DFT results

At the optB88-vdW//rev-vdW-DF2 level, CHNH* → CH* + NH* on the Mo/N-terminated β-Mo2N(001) surface (remark: not checked against measurements) shows a ΔrE for separately adsorbed species of -0.85 eV. At the HSE06 on r2SCAN geometries level, an O atom (bonded to 2 In and 1 Ga; 3.17 Å from the defect) at an O vacancy (charge 0; the missing O was bonded to 3 In; nearest metals In at 1.3 Å, In at 1.9 Å, In at 2.5 Å, In at 3.6 Å and In at 3.6 Å) in amorphous indium gallium zinc oxide with an atomic ratio of In:Ga:Zn = 10:1:1 (remark: such values missed their lab check; a learned potential made the glass; includes a lasting rearrangement of the glass) shows a ¹⁷O NMR quadrupolar coupling parameter C_Q of 5.69 MHz.